First-principles data

We ran DFT-r2SCAN on the (100) surface of W3Al in Pm-3n and found that its workfunction is 4.51 eV.
When Cu₂CdSnTe₃Se in Cm is calculated with DFT-HSE06, the p-type Fermi surface complexity factor calculated with the HSE06 hybrid functional is 0.9, the HSE06 hole effective mass along the lightest direction is 0.33 m_e, the HSE06 hole effective mass along the heaviest direction is 0.86 m_e, the smallest HSE06-calculated vertical energy distance from the hole band to the next band near the VB edge is 0.04 eV, the assured hole complexity factor calculated with the HSE06 hybrid functional is 0.9 and the assured hole density-of-states effective mass (HSE06) is 0.44 m_e.
We ran DFT-r2SCAN on the NaBa₁₆Cu₃₁O₃₂(101̄) surface in C2/m and found that its surface energy σ is 0.65 J m-2.
When ordered Mg₀.₅Cd₀.₅O in I4̄2d is calculated with DFT-r2SCAN, the density is 5.06 g/cm³, the energy above the lowest-energy combination of other phases is 111 meV/atom and the cohesive energy is 4.12 eV/atom.
We ran DFT-r2SCAN on CaMo₁₆O₄₄ in R3̄ (remark: the magnetic order is undecided) and found that its largest atomic magnetic moment is 0.14 μ_B, its μ0M is 0.03 T and its Fermi-level spin polarization magnitude is 97 %.
When the (001) surface of Pt5Zn6 in Immm is calculated with DFT-r2SCAN, the workfunction is 4.81 eV.
When the W₇Mo₅(130) surface in Cmmm is calculated with DFT-r2SCAN, the surface energy σ is 3.31 J m-2.
We ran r²SCAN+rVV10 on the α-magnesium arsenide(111) surface and found that its ionization potential is 4.51 eV.
When the Sn₃S₄(100) surface in C2/m is calculated with r²SCAN+rVV10 (remark: perhaps lowered by a distortion), the surface energy σ is 0.26 J m-2.
We ran DFT-r2SCAN on the MnP-type platinum monogermanide(011) surface in Pnma and found that its energy of hydrogen adsorption with the regularized-restored SCAN (r²SCAN) functional is -0.245 eV, its *CO adsorption energy ΔE from r2SCAN is -0.68 eV and its atomic hydrogen adsorption energy minus CO adsorption energy from the r²SCAN meta-GGA is 0.44 eV.
When Cr on Si's site in tetragonal SiS2 in I-42d is calculated with r²SCAN, against HSE06's band edges, the donor depth below Ec is 3.41 eV, the acceptor level position above Ev is 2.11 eV and the deepest defect level measured from the nearest band edge is 2.09 eV.
When the Ag₈Cd₁₆Ga₇AlS₃₂(010) surface in Cm is calculated with DFT-r2SCAN, the surface energy σ is 0.46 J m-2.
We ran DFT-r2SCAN on La₂SnSb in Cmcm and found that its B0 is 55 GPa.
When RaCaO₂ in Pnma is calculated with DFT-r2SCAN, the B0 is 77 GPa.
We ran DFT-PBEsol on MnP-type palladium monogermanide and found that its B0 is 145 GPa.
When Y₂Zr₃Ge₄ in Pnma is calculated with DFT-r2SCAN, the net magnetic moment μ is 0.17 μB per atom.
We ran r²SCAN+U on AgZn₇Ni₈O₁₆ in R3̄m and found that its volume per atom is 9.6 Å3/atom.
When the YNiZn(0001) surface in P6̄2m (spin-restricted) is calculated with DFT-r2SCAN, the surface energy σ is 1.44 J m-2.
We ran DFT-r2SCAN on the Ta₃AlC₂ MAX phase(101̄2) surface and found that its workfunction is 3.82 eV.
We ran DFT-r2SCAN on the spinel LiTi₂O₄(100) surface and found that its energy of hydrogen adsorption with the regularized-restored SCAN (r²SCAN) functional is -0.15 eV.
We ran DFT-r2SCAN on Zr₃O₃N₂ in Cmcm and found that its density is 5.06 g/cm³, its energy above the lowest-energy combination of other phases is 7 meV/atom and its cohesive energy is 7.28 eV/atom.
When the Mg₄MnPd₁₅(100) surface in P4/mmm is calculated with DFT-r2SCAN, the surface energy σ is 1.59 J m-2.
When the C15 YIr₂(111) surface is calculated with DFT-PBEsol, the surface energy σ is 2.28 J m-2.
We ran G0W0 with the Bethe-Salpeter equation (from r²SCAN) on AlSbO₃ in R3m and found that its calculated optical gap E_opt from G_0W_0 plus the Bethe-Salpeter equation is 4.63 eV, its lowest zero-momentum exciton energy EX (G0W0/BSE) is 4.63 eV and its calculated binding energy of the exciton associated with the optical gap is 0.25 eV.